First-principles data

the reactant complex of the gas-phase insertion MoI4 + SiH2 → Mo(SiH2I)I3, triplet by PW6B95-D3(BJ)//ωB97X-D3(BJ) (remark: not checked against measurements) → enthalpy at 298 K relative to the separated reactants -122.6 kJ/mol
intermediate in the insertion AlF3(g) + SiHCl(g) → Al(SiHClF)F2(g), 2S+1 = 1, bonds present: old and new, off-path structure by r2SCAN-D4//ωB97X-D3(BJ) (remark: not checked against measurements) → enthalpy at 298 K relative to the separated reactants -116.1 kJ/mol
product complex of the gas-phase protolysis Rh(MeCp)(chd) + CH3OH → Rh(CH3O)(chd) + MeCpH, singlet; MeCpH: 1-methylcyclopentadiene, chd: 1,3-cyclohexadiene by r2SCAN-D4//ωB97X-D3(BJ) (remark: not checked against measurements) → enthalpy at 298 K relative to the separated reactants 67.8 kJ/mol
the reactant complex of the gas-phase abstraction Ir(EtCp)(CO)2 + H → Ir(cyclo[C(CHCH3)CHCHCHCH])(CO)2 + H2, doublet by PW6B95-D3(BJ)//ωB97X-D3(BJ) (remark: not checked against measurements) → enthalpy at 298 K relative to the separated reactants -105.6 kJ/mol
gas-phase adduct of Ru(PF3)4 with HCl preceding oxidative addition to form RuHCl(PF3)4, singlet state by PW6B95-D3(BJ)//ωB97X-D3(BJ) (remark: not checked against measurements) → enthalpy at 298 K relative to the separated reactants -41.0 kJ/mol
the reactant complex of the gas-phase oxidative addition MoBr4 + H2O → MoH(OH)Br4, triplet by PW6B95-D3(BJ)//ωB97X-D3(BJ) (remark: not checked against measurements) → enthalpy at 298 K relative to the separated reactants -52.3 kJ/mol
product complex of the gas-phase protolysis RuCp2 + CH3CH2OH → Ru(CH3CH2O)Cp + CpH, singlet state by r2SCAN-D4//ωB97X-D3(BJ) (remark: not checked against measurements) → enthalpy at 298 K relative to the separated reactants 109.7 kJ/mol
intermediate of the gas-phase abstraction MoO2Cl2 + GeH3 → MoO2Cl + GeH3Cl, doublet intermediate bearing both the old and the new bond by r2SCAN-D4//ωB97X-D3(BJ) (remark: not checked against measurements) → enthalpy at 298 K relative to the separated reactants -35.8 kJ/mol